Crystal & Symmetry & Case & Theory & Longest Ge–neighbour distance in the first coordination sphere [Å] & Mean transverse normal strain [%] \\
\hline
ordered Sn0.1Ge0.1Si0.8 & #44 & under uniaxial strain of -1% in the [001] direction & HSE06 hybrid DFT & 2.404 & 0.277 \\
Hf2TiNi4Ge4 & #71 & under uniaxial strain of +1.6% in the [010] direction & r2SCAN meta-GGA & 2.833 & -0.415 \\